DFT results

Calculations on Mn₃Zn (I4/mmm) with revPBE yield an enthalpy of formation of -0.01 eV/atom.
Calculations on MgVPBr (P4/mmm) with PET-OMat-S (machine-learned potential) yield an enthalpy of formation of -0.32 eV/atom.
With DFT (PBEsol), we obtain for HfSnZr₂O₆Se₂ (Fmm2) an enthalpy of formation of -2.45 eV/atom.
Calculations on Sn5Ge3Si2 (Cm) with PBE+D3(BJ) (remark: doubtful: it includes the strain energy of another functional's geometry) yield an enthalpy of formation of 0.09 eV/atom.
With DFT (PBE), we obtain for V₄Ni₂B (Fd-3m) an enthalpy of formation of -0.18 eV/atom.
With vdW-DF-cx, we obtain for TaTiSe4 (P-6m2) an enthalpy of formation of -0.93 eV/atom.
Calculations on MoSiC₂ (P-4m2) with DFT (PBEsol) yield an enthalpy of formation of 0.41 eV/atom.
Calculations on Ga₄TeSeS₂ (P3m1) with PET-MAD-S 1.6+D3(BJ) (machine-learned potential) yield an enthalpy of formation of -0.65 eV/atom.